Computed values

r2SCAN run on rhombohedral CuSn2SeS3 (space group R-3m, #166) finished: density of states at the Fermi level = 0.39 per eV per atom
r2SCAN run on CuNi3Sn2S8 (space group Imm2) finished: density of states at the Fermi level = 0.42 per eV per atom
r2SCAN run on Y3Sc (space group Pmm2) finished: density of states at the Fermi level = 0.89 per eV per atom
r2SCAN run on Ti3NbMn (space group C2/m) finished: density of states at the Fermi level = 0.92 per eV per atom